compound  symmetry  theory  remark  result
Ca2Ga2S3Se2  P-3m1  HSE06+SOC  -  undoped Seebeck coefficient at 900 K in the density-of-states scattering model -1045 μV/K
Bi2Ca  Cmcm  r²SCAN+SOC  The undoped crystal's own electrons and holes change the coefficient by 10 μV/K or more up to 10²¹ per cm³ at 300 K, up to 10²¹ at 600 K and up to 10²¹ at 900 K, and the second set's often at heavier doping and lower temperature too. Those values, of which some even have their sign reversed, hang on the overlap, and on giving electrons and holes the same relaxation time. r2SCAN can close a real gap  undoped Seebeck coefficient at 300 K in the density-of-states scattering model 0 μV/K
AuDyPb  F-43m  HSE06 hybrid DFT  -  undoped Seebeck coefficient at 300 K in the density-of-states scattering model -46 μV/K; undoped Seebeck coefficient at 600 K in the density-of-states scattering model -31 μV/K; undoped Seebeck coefficient at 900 K in the density-of-states scattering model -19 μV/K
Bi2OSSr5  P4/mmm  HSE06+SOC  -  undoped Seebeck coefficient at 600 K in the density-of-states scattering model 417 μV/K; undoped Seebeck coefficient at 900 K in the density-of-states scattering model 298 μV/K
PSnSr  P4/nmm  r²SCAN+SOC  The undoped crystal's own electrons and holes change the coefficient by 10 μV/K or more up to 10²¹ per cm³ at 300 K, up to 10²¹ at 600 K and up to 10²¹ at 900 K, and the second set's often at heavier doping and lower temperature too. Those values, of which some even have their sign reversed, hang on the overlap, and on giving electrons and holes the same relaxation time. r2SCAN can close a real gap. HSE06 gives these bands no gap  undoped Seebeck coefficient at 300 K in the density-of-states scattering model -6 μV/K; undoped Seebeck coefficient at 600 K in the density-of-states scattering model -8 μV/K
BiLa3O3  C2/m  r²SCAN+SOC  The undoped crystal's own electrons and holes change the coefficient by 10 μV/K or more up to 10¹⁸ per cm³ at 600 K and up to 10¹⁹ at 900 K, and the second set's often at heavier doping and lower temperature too. Those values hang on the gap, and on giving electrons and holes the same relaxation time. r2SCAN usually makes a gap too narrow  undoped Seebeck coefficient at 300 K in the density-of-states scattering model 1039 μV/K
NaBeSb  P63/mmc  HSE06+SOC  -  undoped Seebeck coefficient at 600 K in the density-of-states scattering model 888 μV/K
Ba6Hf5S16  I4/mmm  HSE06+SOC  -  undoped Seebeck coefficient at 600 K in the density-of-states scattering model -1116 μV/K